Computed values

The reaction Mo(CO)6 → Mo(CO)5* + CO* at a full inhibitor layer of octylphosphonic acid (bound by OctPO3H2 → PC8H18O3* + ½ H2; 5.0 per nm²), less one molecule per cell, on bare (100) face of TiN (1.78 nm² periodic slab, gas held at 10 Pa) was studied in transition-state theory on optB88-vdW//r2SCAN+rVV10 (remark: not checked against measurements; a surface atom is drawn up, over an unknown barrier; from a constrained structure, not a true saddle; its electronic state is in doubt; with estimated vibrations), where its lg(k/s⁻¹) for the reaction starting from the adsorbed state, 250 °C equals -55.9.

H2 adsorbed on hydroxylated monoclinic ZrO2(-111), with 4.5 bridging OH per nm², carrying the product of O-H* + Ru(cymene)(chd) → O-Ru(cymene)(chd·H)* (surface cell area 1.33 nm²) was studied in HSE06-D3(BJ)//r2SCAN+rVV10 (remark: not checked against measurements), where its molecular adsorption energy (negative if bound) equals -0.14 eV.

Within rev-vdW-DF2//r2SCAN+rVV10, the reaction Ru(cymene)(chd·H)* + H2 → RuH(cymene)* + chd·H2 on AlN(0001), with NH2 on three in four of the top Al atoms and NH3 on the rest, carrying the product of N-H* + Ru(cymene)(chd) → N-Ru(cymene)(chd·H)* (surface cell area 1.00 nm²) (remark: not checked against measurements; a higher saddle may lie on the way; a lower path may exist; the polar slab has an unscreened field; the precursor's own reaction is doubtful) is found to have a ΔE‡ relative to the separated reactants of 1.19 eV and a largest barrier from any local minimum along the path of 0.29 eV.

The reaction TaCl5 → TaCl4* + Cl* at a full inhibitor layer of butanethiol (bound by BuSH → C4H9S* + ½ H2; 5.7 per nm²) on bare Ru(0001) slab (1.57 nm² periodic slab, gas held at 10 Pa) was studied in transition-state theory on optB88-vdW//r2SCAN+rVV10 (remark: not checked against measurements; an unconfirmed saddle; the inhibitors move aside, over an unknown barrier; with estimated vibrations), where its lg(k/s⁻¹) for the reaction starting from the adsorbed state, 400 °C equals -3.0.